Formula; Space group; System; Functional; Remark; Result
alpha-Al2O3; -; O(i)–Ga(Al) complex, in its lowest form at each charge; HSE06 hybrid DFT; "the supercell may bias an open shell's anisotropy; not checked against measurements"; "minimum eigenvalue of the elastic dipole tensor P(q = +1), electron chemical potential at the VBM (positive for a defect that expands the host) 14.3 eV; P_2 (principal elastic dipole components ordered P_1 ≤ P_2 ≤ P_3, positive = expansive), q = +1, E_F = E_VBM 17.0 eV; P_1 in the +1 charge state for E_F = E_v (elastic dipole principal values ordered P_1 ≥ P_2 ≥ P_3, positive for dilatation of the crystal) 29.0 eV"
MoO2Br2 adsorbed on Si-terminated tetragonal MoSi2(112) precovered with 16.9 Si per nm²; -; 1.24 nm² cell; rev-vdW-DF2; "this method missed its lab check on clean surfaces; the surface itself rearranges; the layer rearranges into a lower form than its reference; the layer has a lower arrangement that the search missed"; adsorption energy, with more negative values meaning stronger binding -2.47 eV
H/Ge(111) at a coverage of one H on every top-layer Ge atom; -; etch step (*Ge)SiF3 + HF(g) → *GeH + SiF4(g) (HF breaking the last Si-Ge back bond), 1.25 nm² cell; HSE06-D3(BJ)//r2SCAN+rVV10; its k-points omit Γ, so the gap may be too wide; position of the slab's lowest empty electronic level after the step and loss of any gaseous product (vacuum level set to zero) -3.05 eV
near-interface O_i at the Al0.25Ga0.75N(0001)/Al2O3 interface; -; 0.5 Å into the Al0.25Ga0.75N from interface 1, the Ga face, (0001), of Al0.25Ga0.75N against Al2O3, bonded to 1 Al + 3 Ga at charge +2, bonded to 1 Al + 2 Ga at charge -2, Fermi level at the VBM of Al0.25Ga0.75N, against O2 molecules; r2SCAN meta-GGA; "one site in one model; not checked against measurements"; ΔE_f, charge state 0 0.56 eV
Au; Fm-3m; free-standing 0.71 nm thick (111) film, 3 atomic layers, with 6.8 Cl atoms/nm² adsorbed in an ordered layer on the top face, 300 K, current along [10-1]; r2SCAN meta-GGA; "not checked against measurements; the adsorbed atoms are so close that they probably repel and overlap"; "ballistic conductance per unit width G/W 6.00 G₀/nm; Sharvin conductance per unit area 0.651 ×10¹⁵ S/m²; area-normalized ballistic conductance relative to bulk 0.721; CRTA conductivity divided by the bulk value at identical τ 0.462; G_bal/G_bal,clean along the same crystal direction 0.673"
(100) face of TiN with no adsorbed species; -; one impact of a neutral 15 eV Ar atom, incident along the normal, aimed at a point 0.1 Å from the highest atom, which is N, on a line that passes 0.10 Å from N at the top and 0.10 Å from Ti 2.2 Å below the top, slab at 0 K; r2SCAN molecular dynamics; "not checked against measurements; one trajectory, not a mean"; "kinetic energy E_k of Ar after scattering from the surface 4.85 eV; scattered Ar energy normalized to its incident energy 32.3 %; angle of emergence of the backscattered Ar from the normal 13 degrees; deflection angle of the reflected Ar from its incoming direction 167 degrees"
In-Ga-Zn oxide (amorphous, 2:3:1 metal atomic ratio); -; "In atom (with a share of the trapped electrons; neighbours O at 2.18, 2.18 and 2.45 Å; nearest metal Zn at 2.77 Å; 3.02 Å from the defect) at interstitial H (charge -1; as a hydroxyl; nearest metals Zn at 2.3 Å, Ga at 2.5 Å, In at 2.7 Å, In at 3.0 Å and Ga at 3.1 Å)"; r2SCAN meta-GGA; "such values missed their lab check, which had only other elements; a learned potential made the glass; it may ionize in a larger cell; metals trap two of the electrons, and in HSE06 such forms are almost never as stable as charge +1; includes a lasting rearrangement of the glass"; "¹¹⁵In NMR quadrupolar coupling parameter C_Q 278 MHz; EFG asymmetry parameter η 0.59"
wurtzite GaN; P63mc, #186; V(Ga)–Al(Ga) complex, charge -3, C1 symmetry, local vibrational mode: the 2nd highest of 5 found about its light atoms, mostly of atoms other than the defect's Al; r2SCAN meta-GGA; may lie within the host's longitudinal optical band; isotopic shift in harmonic frequency on replacing ¹⁴N with ¹⁵N at a site 1.79 Å from the defect's Al -15.3 cm⁻¹
fully H-terminated diamond(111), one H per top-layer C; -; "C atom (in C2H5Zn; bonded to 2 H, C and Zn) of the adsorbed product of the step C-H* + ZnEt2 → C-ZnEt* + C2H6, coverage 1.14 per nm²"; r2SCAN ΔSCF on r2SCAN+rVV10 geometries; "its lab check passed, but had no case like this; the product may have lower forms"; "C 1s core ionization energy (relative to the vacuum level of the surface with no adsorbate, calibrated using one experimental peak) 287.91 eV; C 1s CLS relative to the substrate component -0.29 eV; initial-state term of ΔE_B(C 1s) relative to the substrate line -0.85 eV; core-hole screening contribution to the C 1s BE shift relative to the substrate signal 0.56 eV"
the reaction Rh(EtCp)(CO)2* → Rh(cyclo[C(CHCH3)CHCHCHCH])(CO)2* + H* on Rh(111) precovered with 7.6 CO per nm²; -; 1.57 nm² cell; rev-vdW-DF2; "this method missed its lab check on clean surfaces' barriers; any barrier to entering the layer is left out"; transition-state energy referenced to the vapour-phase reactant -2.30 eV
O interstitial defect in amorphous In2O3; -; at a site where it rests at charge 0 as a peroxide ion, with O bonded to In at 2.20 Å, In at 2.49 Å, In at 2.58 Å, In at 2.65 Å, and O bonded to In at 2.21 Å, In at 2.27 Å, In at 2.31 Å; DD-PBE0; "a learned potential made the glass; not checked against measurements, and a related check on crystals missed; a single hole may be bound too weakly; one site in one model; a lower form of another sort isn't counted"; "trap depth E_c − E_t (−/0) 0.16 eV; trap depth E_c − E_t (2−/−) 1.43 eV; trap level E_t − E_v (−/0) 2.37 eV; trap level E_t − E_v (2−/−) 1.11 eV"
an extra O atom in amorphous NbN; -; in one cell, at the highest saddle of the easiest endless path, with nearby atoms Nb 2.16, Nb 2.19, Nb 2.23, N 2.42, Nb 2.51, Nb 2.62, Nb 2.70 Å away, without zero-point energy; r2SCAN meta-GGA; "not checked against measurements; for H in metallic glasses such barriers are mostly above the measured ones; a learned potential made the glass"; "activation energy Q_p for permeation from gaseous triplet O2 on a per-atom basis -1.67 eV; E_a,diff 2.56 eV"
Mo; Im-3m, #229; ordered alloy with Pb substituting for 1 of 16 Mo atoms, neutral Mo15Pb cell of symmetry Pm-3m, in tension along [100], other stresses relaxed; r2SCAN meta-GGA; -; "strain energy at 15% tensile strain 221.6 meV per atom; strain energy at 17.5% tensile strain 269.5 meV per atom"
amorphous Al2O3 on amorphous InGaZnO4; -; "O atom (bonded to 1 H at 0.96 Å, 1 Ga at 2.17 Å, 1 Zn at 2.19 Å and 1 In at 2.28 Å; bonded to the added H; 1.0 Å into the amorphous InGaZnO4 from the interface) at an O vacancy with added H and F (charge +2; 0.1 Å into the amorphous Al2O3 from the interface) in a stack"; PBEsol ΔSCF on HSE06 geometries; "atoms' shifts narrowly missed their lab check; one small model of the interface; includes a wider rearrangement of the stack"; "O 1s CLS vs. mean BE inside defect-free a-InGaZnO4 1.82 eV; initial-state part of ΔE_B(O 1s) w.r.t. the mean E_B of interior sites in amorphous InGaZnO4 with the defect absent 1.09 eV; O 1s final-state shift, referenced to the mean peak position in the interior of the pristine amorphous InGaZnO4 0.73 eV"
reaction SiHCl3* → SiCl3* + H* on Si-terminated MnP-type RhSi(011) (axes b < a < c) precovered with 3.8 CH2CHCH2 per nm²; -; 1.58 nm² cell; harmonic transition-state theory on RPBE//rev-vdW-DF2; "the layer has a lower arrangement that the search missed; the layer rearranges into a higher form than its reference, and a lower one may exist; any barrier to entering the layer is left out; may be too fast, as any rise to the separated fragments isn't counted; further bonds break past the saddle"; base-10 logarithm of the reaction probability per incident gas molecule at 300 °C, if not blocked by the layer -8.9
the gas-phase reaction MoOF4 + SiCl(OSiH3)3 → Mo(OSi(OSiH3)3)ClF4; -; "second reactant: a molecular model of a chloride; surface modeled: silica"; transition-state theory with Eckart tunneling on ωB97M-V//ωB97X-D3(BJ); not checked against measurements; "log10 of the fraction of collisions leading to reaction at 100 °C (high-pressure limit) -23.9; log10 of the fraction of collisions leading to reaction at 200 °C (high-pressure limit) -20.2; log10 of the fraction of collisions leading to reaction at 300 °C (high-pressure limit) -17.8; log10 of the fraction of collisions leading to reaction at 400 °C (high-pressure limit) -16.1"
6-atom iron nucleus on the clean MgO(100) surface; -; lowest form found, unreacted with the surface; r2SCAN+rVV10; this method missed its lab check; "E_b = [n E_adatom/slab − E_cluster/slab − (n − 1) E_slab]/n 1.21 eV; reaction energy for cluster(N) → cluster(N−1) + isolated adatom, all adsorbed 1.72 eV; energy per atom above the bulk-metal reference 1.97 eV; average binding energy per atom of the supported cluster, free-atom reference (positive = bound) 2.92 eV; splitting energy into 3-atom + 3-atom adsorbed clusters 4.04 eV"
zinc-blende Ge0.5Si0.5; F-43m, #216; Fe(Si), ordered model, charge -2, 4 unpaired electrons; DFT (PBEsol); its small supercell probably lowers the symmetry; d(Fe–Ge) for the 4 closest Ge atoms 2.33 Å
SiOₓ glass (x = 1.5, simulated as Si44O66); -; reaction Si-O + H2 → Si-H + H-O of one molecule with one Si-O bond, at one 1.63 Å bond picked as typical, with the attacked Si bonded to 3 O and 1 Si, and the leaving O to 2 Si at an angle of 146° to the bond, in the product; r2SCAN+rVV10; the glass is a bond-switching model; "Si–O distance (attacked atom to leaving atom) 2.69 Å; Si–H distance (attacked atom to the molecule's attacking atom) 1.48 Å; distance between the attacking H of the molecule and the transferred H 3.24 Å; distance of the transferred hydrogen atom from the leaving oxygen atom 0.97 Å"
gas-phase ion-pair formation e⁻ + Te(tBu)Cl → TeCl⁻ + tBu⁺ + e⁻; -; -; CCSD(T)//ωB97X-D3(BJ); not checked against measurements; 0 K thermochemical threshold energy 6.62 eV
Co(CO)3* → Co(CO)2* + CO* on Al/Co-terminated CoAl(110); -; -; harmonic transition-state theory on rev-vdW-DF2; "this method missed its lab check on barriers; a ligand is bound by another atom than usual; an earlier saddle may be higher"; log10 of the reverse rate coefficient in s⁻¹ per surface site at 300 °C, for unit coverages of the reacting species 4.3
amorphous Y2Si2O7 network; -; reaction Si-O + NH3 → Si-NH2 + H-O of one molecule with one Si-O bond, at one 1.64 Å bond picked as typical, with the attacked Si bonded to 4 O, and the leaving O to 2 Si and 1 Y at angles of 101° and 121° to the bond; rev-vdW-DF2 on r2SCAN+rVV10 geometries; "barely checked against measurements; a learned potential made the glass; other bonds change too; probably about 0.2 eV too low, to judge by coupled cluster on molecules; the search is unsure in glasses with a metal; the highest of 2 saddles"; E_TS − E(lowest state of the molecule beside the bond) 0.18 eV
Ir(CH2CHCH2)(CO)3* + O* → Ir(CH2CHCH2)(CO)2* + CO2* on Ir(211); -; -; r2SCAN+rVV10//rev-vdW-DF2; the same calculation in rev-vdW-DF2 missed its lab check; energy barrier measured from the isolated adsorbed reactants 0.69 eV
SiN(C(CH3)(NCH3))(CH3) adsorbed on Co/Si-terminated CoSi2(110); -; -; optB88-vdW//rev-vdW-DF2; the same calculation in rev-vdW-DF2 missed its lab check; formation energy w.r.t. CH4(g) + NH3(g) + SiH4(g) + H2(g) 2.35 eV
In-Ga-Zn oxide (amorphous, 5:1:3 metal atomic ratio); -; O atom (bonded to 3 In at 2.14 to 2.18 Å), defect-free, quenched sample 6; r2SCAN with semicore states; "such values missed their lab check; a learned potential made the glass"; ¹⁷O QCC (C_Q) 4.23 MHz
amorphous Ga-Zn oxide (Ga:Zn = 1:2); -; "O atom (bonded to 2 Ga and 1 Zn; 2.61 Å from the defect) at an O vacancy (charge 0; the missing O was bonded to 2 Ga and 2 Zn; nearest metals Ga at 1.5 Å, Zn at 1.5 Å, Ga at 1.9 Å, Zn at 2.9 Å and Ga at 3.5 Å)"; r2SCAN meta-GGA; "such values missed their lab check; a learned potential made the glass"; "¹⁷O QCC (C_Q) 5.83 MHz; EFG asymmetry parameter η 0.53"
4H-SiC; P63mc; S on C's site next to interstitial N, 4H polytype, charge 0, spin 1/2, on the hexagonal site of C, about C1 symmetry, nucleus: C with 4 Si at 1.84 to 1.90 Å, 1.88 Å from the atom with the most spin; r2SCAN on HSE06 geometries; "this charge is never the stable one; in a test radical the isotropic part was over 25% off the all-electron value"; "isotropic ¹³C hyperfine coupling constant 64.3 MHz; dipolar ¹³C hyperfine coupling constant T (A∥ = a_iso + 2T) 2.97 MHz"
tetragonal Nb4N3; I4/mmm, #139; vacancy-mediated migration of Si, on Nb's site, paired with a vacancy of Nb, rich limits set by the pure elements or spontaneous vacancies, ignoring other compounds; PBEsol on r2SCAN geometries; "the same calculation in r2SCAN missed its lab check; diffusion in real samples may be far faster"; "Nb-rich activation energy for diffusion via equilibrium vacancies 5.57 eV; N-rich activation energy for diffusion via equilibrium vacancies 3.54 eV"
gaseous ZnMePh; -; name: methyl(phenyl)zinc; binary-encounter-Bethe (BEB) theory on Hartree-Fock orbitals with an ωB97M-V threshold; this method missed its lab check; peak value of the total electron ionisation cross-section Q_ion 18.4 Å²
hexagonal V2AlC; P63/mmc, #194; Sn(Al); optB86b-vdW on r2SCAN geometries; not checked against measurements; solution energy of Sn relative to bulk Sn and bulk Al 0.54 eV
monoclinic HfO2; P21/c; In on Hf's site next to Ti on Hf's site, in its lowest form at each charge; r2SCAN meta-GGA; "the pair may not be bound; not checked against measurements"; "relaxation volume ΔV_rel of the -2 charge state, Fermi energy at the valence band edge 4.1 Å3; relaxation volume of the defect with charge -2, electron chemical potential at the CBM 2.4 Å3"
the gas-phase insertion HfI4 + GeH2 → Hf(GeH2I)I3; -; -; ωB97X-D3(BJ); -; "internuclear separation of the reacting Hf–I bond in the first reactant 2.64 Å; Mayer bond order of the first reactant's reacting hafnium–iodine bond 1.26; Hirshfeld charge of Hf in the first reactant 0.39 e"